Calculated properties

Formula & System & Method & Remark & Quadrupole coupling C_Q of ⁷¹Ga [MHz] \\
\hline
low-density a-InGaZnO$_4$ model with ρ = 5.53 g·cm⁻³ & Ga atom (bonded to 4 O; 3.47 Å from the defect) at interstitial H (charge -1; as H on metal; nearest metals Ga at 1.7 Å, Ga at 2.0 Å, Zn at 2.9 Å, Ga at 2.9 Å and Ga at 3.4 Å) & HSE06 on r2SCAN geometries & such values missed their lab check; a learned potential made the glass; usually not the lowest form at this charge; includes a lasting rearrangement of the glass & 8.8 \\